| Crystal | System | Method | Remark | Result |
|---|---|---|---|---|
| Si dangling bond (backed by three O) with added O near the interface of SiO2 on Si(001) | 3.1 angstroms inside the SiO2 (amorphous) from interface 1 | r2SCAN | one site in one model; the site was built around H, so may be tight; a lower structure may be missing; the defect moves or rebonds away from this site; not checked against measurements | defect passivation energy with chemical potentials set by O2 molecules (Fermi energy at Si midgap, negative if exothermic) -4.01 eV; passivation reaction energy (negative if exothermic) from H2O, releasing H2 (Fermi level at mid-gap of Si) -1.53 eV |
| a-Si3N4 with 4.3 NH2/nm² and 4.3 NH/nm² | reaction N-H* + Ru(EtCp)(NC4H4) → N-Ru(NC4H4)* + EtCpH (Ru(EtCp)(NC4H4) = (ethylcyclopentadienyl)(pyrrolyl)ruthenium), 1.16 nm² surface unit cell | HSE06-D3(BJ)//r²SCAN+rVV10 | not checked against measurements; its edge-sharing tetrahedra may be unusually reactive; one patch of a glass that a learned potential made; the slab has a lower form | reaction energy before product desorption, relative to the separated reactants 0.91 eV |